Simulation summary

We ran r2SCAN+D3(BJ) on selenium-site sulfur (S_Se) in Cd3MgSeTe3 (Amm2) (1 in every 4 substituted) and found that its substitution energy is -0.09 eV. When a (110) slab of ZnPd4Pt4 (I4/mmm) (11.6 Å slab) is calculated with r2SCAN, the specific surface energy is 1.76 J m-2. We ran SevenNet-l3i5 (machine-learned potential) on a neutral O vacancy in Ba5Bi2O2 (P4/mmm) (36-atom cell, from the pure elements) and found that its defect formation energy is 4.33 eV. We ran HSE06 on a neutral Rh vacancy (next to 1 Pd and 11 Rh) in Rh8Pd (I4/mmm) (27-atom cell) and found that its density of states within about 0.4 eV of the Fermi energy is 0.975 states/eV per atom. When a neutral silicon antisite on the selenium site (Si_Se) (site 2 of 2) in Sc4SiSe3 (I4/mmm) (cell size N_atoms = 32) is calculated with PBEsol, the density of states within about 0.4 eV of the Fermi energy is 0.341 states/eV per atom. When CrCs2F6 (Fm-3m) is calculated with N12-SX, the net magnetic moment μ is 0.22 μ_B/atom. We ran PBEsol+SOC on Fe2MgP2O8 (P1) and found that its maximum local spin moment is 3.604 μ_B and its magnitude of the largest atomic orbital magnetic moment is 0.063 μ_B. We ran HSE06 on silicon-site phosphorus (P_Si) (next to 2 Ge and 2 Si) in Ge3Si5 (P-4m2) (1 in every 20 substituted) and found that its substitution energy is 0.56 eV. We ran HSE06 on an isolated sheet of boron monoselenide (BSe) and found that its calculated largest energy gap near the Fermi level is 3.865 eV and its calculated energy gap between occupied and unoccupied states is 3.865 eV. When a neutral arsenic antisite on the aluminum site (As_Al) (site 1 of 3) in Al3Ga4As6Sb (Cm) (56 atoms per supercell, pure elements as reference) is calculated with r2SCAN+D3(BJ), the defect formation energy is 2.42 eV. We ran HSE06 on Rh3IrMo8Nb4 (Cm) (remark: doubtful: it includes the strain energy of another functional's geometry) and found that its alloy formation enthalpy from the Ama2 parent compounds NbMo2Ir and NbMo2Rh is -0.837 meV/atom. We ran rVV10 on an isolated sheet of MoTaS2Te2 (Pm) (3 monolayers) and found that its density of states within about 0.2 eV of the Fermi energy is 0.697 states/eV per atom.